Te5Se7 (P1, #1), neutral Te vacancy (site 2 of 5), 36-atom cell / PBEsol / mean outward shift of the defect site's first shell of neighbours 0.213 Å / largest shift of a host atom 0.602 Å
Li2HfMoO6 (R3, #146), neutral Li vacancy (3-fold site), 40-atom cell / PBEsol / mean outward shift of the defect site's first shell of neighbours 0.175 Å / largest shift of a host atom 1.294 Å
WMoS2Te2 (P3m1, #156), neutral Mo-on-W antisite, 24-atom cell / rev-vdW-DF2 / mean outward shift of the defect site's first shell of neighbours 0.000 Å / largest shift of a host atom 0.012 Å
Mg4P2Se (P4/mmm, #123), neutral P vacancy, 28-atom cell / LDA / mean outward shift of the defect site's first shell of neighbours 0.202 Å / largest shift of a host atom 0.213 Å
TaAs2 (C2/m), neutral As vacancy (6-fold site), under -0.8% of biaxial strain in the (010) plane, 36-atom cell / PBEsol / mean outward shift of the defect site's first shell of neighbours -0.050 Å / largest shift of a host atom 0.193 Å
BiSb7 (R3m, #160), neutral Sb vacancy (site 2 of 3), 32-atom cell / r2SCAN / mean outward shift of the defect site's first shell of neighbours -0.021 Å / largest shift of a host atom 0.179 Å
RhCoAl2 (P4/mmm, #123), neutral Rh vacancy, 32-atom cell / PBE (remark: doubtful: the result may have an error that comes from the set-up or the analysis) / mean outward shift of the defect site's first shell of neighbours -0.036 Å
LiSb (P4/mmm, #123), neutral Sb-on-Li antisite, 32-atom cell / r2SCAN / mean outward shift of the defect site's first shell of neighbours 0.082 Å / largest shift of a host atom 0.090 Å
PbSnBr2I2 (R3m, #160), neutral Br-on-I antisite (next to 3 Sn), 24-atom cell / PBE+D3(BJ) / mean outward shift of the defect site's first shell of neighbours -0.041 Å / largest shift of a host atom 0.056 Å
ordered Sn0.75Si0.25O2 (C2/m, #12), neutral Sn vacancy (site 1 of 2), 36-atom cell / PBE / mean outward shift of the defect site's first shell of neighbours 0.078 Å / largest shift of a host atom 0.383 Å
RuCoAl2 (P4/mmm, #123), neutral Al-on-Co antisite, 32-atom cell / r2SCAN / mean outward shift of the defect site's first shell of neighbours 0.102 Å / largest shift of a host atom 0.123 Å
ordered Ga0.2Al0.8Sb (Cm, #8), neutral Sb-on-Ga antisite, 50-atom cell / r2SCAN / mean outward shift of the defect site's first shell of neighbours 0.283 Å / largest shift of a host atom 0.295 Å
MoNiP2 (P-3m1, #164), neutral P-on-Mo antisite, under +0.8% of biaxial strain in the (0001) plane (on the ordered crystal's own axes), 36-atom cell / PBEsol / mean outward shift of the defect site's first shell of neighbours -0.044 Å / largest shift of a host atom 0.131 Å
InGaAlP3 (P3m1, #156), neutral Ga-on-Al antisite, 24-atom cell / PBE / mean outward shift of the defect site's first shell of neighbours 0.009 Å / largest shift of a host atom 0.013 Å
SnPtS2Se2 (Pm, #6), neutral Pt-on-Se antisite (next to 2 Pt and 1 Sn), 24-atom cell / r2SCAN+rVV10 / mean outward shift of the defect site's first shell of neighbours -0.099 Å / largest shift of a host atom 0.222 Å
Pb2SeTe (R-3m), neutral Te-on-Pb antisite (next to 3 Se and 3 Te), 32-atom cell / PBE / mean outward shift of the defect site's first shell of neighbours -0.032 Å / largest shift of a host atom 0.312 Å
ordered PbS0.5Se0.5 (R-3m, #166), neutral Pb vacancy, 28-atom cell / PBE / mean outward shift of the defect site's first shell of neighbours 0.142 Å / largest shift of a host atom 0.209 Å
NiCu2Al3 (P2/m, #10), neutral Al vacancy (next to 4 Cu and 4 Ni), 24-atom cell / PBE / mean outward shift of the defect site's first shell of neighbours -0.035 Å / largest shift of a host atom 0.179 Å
beta-Si3N4 (P63/m), neutral Si vacancy, 28-atom cell / PBEsol / mean outward shift of the defect site's first shell of neighbours 0.106 Å / largest shift of a host atom 0.156 Å
Pd (palladium) (Fm-3m, #225), neutral monovacancy, 27-atom cell / PBE / mean outward shift of the defect site's first shell of neighbours -0.042 Å / largest shift of a host atom 0.042 Å
Nb3CN2 (P-6m2, #187), neutral Nb vacancy (next to 6 N), 24-atom cell / r2SCAN / mean outward shift of the defect site's first shell of neighbours 0.110 Å / largest shift of a host atom 0.125 Å
ordered Zr0.25Ti0.75O2 (C222, #21), neutral Ti vacancy (site 2 of 2), 36-atom cell / PBEsol / mean outward shift of the defect site's first shell of neighbours 0.231 Å / largest shift of a host atom 0.591 Å
TaWN2 (P3m1, #156), neutral W-on-Ta antisite, under -1.2% of biaxial strain in the (0001) plane, 36-atom cell / PBEsol / mean outward shift of the defect site's first shell of neighbours -0.005 Å / largest shift of a host atom 0.012 Å
BaSrTi2O6 (BST50) (R3m, #160), neutral Ti vacancy (site 1 of 2), 30-atom cell / PBEsol / mean outward shift of the defect site's first shell of neighbours 0.181 Å / largest shift of a host atom 0.332 Å